DFT results

At the GFN1-xTB (tight binding) level, Sn3Ge3Si4 (R3m) shows an arithmetic mean of the Voigt and Reuss shear moduli of 25.54 GPa, a Young's modulus E in the Hill approximation of 67.80 GPa, a stiffness matrix element C11 of 95.78 GPa, a stiffness matrix element C12 of 47.03 GPa, a stiffness matrix element C13 of 46.11 GPa and a stiffness matrix element C33 of 123.0 GPa.

According to SevenNet-0 (machine-learned potential), tetragonal Au3 Cu1 In2 (No. 99) has an arithmetic mean of the Voigt and Reuss shear moduli of 8.37 GPa, a Young's modulus E in the Hill approximation of 24.39 GPa, a stiffness matrix element C11 of 93.03 GPa, a stiffness matrix element C12 of 89.75 GPa, a stiffness matrix element C13 of 95.20 GPa and a stiffness matrix element C33 of 165.1 GPa.